Simulation summary

With r2SCAN+rVV10, we obtain for the reaction GaCH3(g) + H* → GaH(CH3)* (insertion in a surface bond) at a surface Ge atom next to Si on (001)-oriented silicon with a chemisorbed hydrogen adlayer (2×1 reconstruction) (2.36 nm² supercell) a length of the new Ga-Ge bond in the product of 2.40 Å and a length of the new Ga-H bond in the product of 1.56 Å.